r2SCAN with HSE06 band edges gives Li replacing Ca (LiCa) in B3Ca5FO9 [Cm] (crystallographic site 4b, atomic coordinates (0.23, 0.18, 0.64)) (remark: further charges may be stable) a ZPL position for electron capture by a center of charge 0 of 4.33 eV, a structural relaxation energy after a defect of charge 0 captures an electron of 1.59 eV, an average phonon energy ⟨ħω⟩ for electron trapping at a defect of charge 0 of 77 meV, a classical nonradiative multiphonon (NMP) barrier for electron capture in charge state 0 of 1.18 eV, a luminescence band maximum for radiative capture of an electron by the defect with charge 0 of 2.74 eV and a PL FWHM (300 K, electron capture, initial charge 0) of 0.87 eV.
r2SCAN+rVV10 predicts that a random substitutional alloy of ZnTe0.378S0.622 [F-43m] has an E_f of -0.76 eV per atom.